SrCu2O3 (Cmmm) / r2SCAN+SOC / calculated band gap: 0.0 eV
YRhP (I41md) / HSE12s / calculated band gap: 0.0 eV
C4H20B4Cl2N2O6 (P-1), 1 GPa / HSEsol / calculated band gap: 5.3 eV
MoGaF6 (Fm-3m) / hybrid DFT (HSE06) / calculated band gap: 3.5 eV
PS2 (C2/m) / MGGAC / calculated band gap: 1.3 eV
NbWRu2Rh2 (Imm2) / DFT (LDA) / calculated band gap: 0.0 eV
TeSe2 (P-3m1) / DFT (LDA) / calculated band gap: 0.0 eV
BaSr2Mg3O6 (C2) / hybrid DFT (HSE06) / calculated band gap: 4.6 eV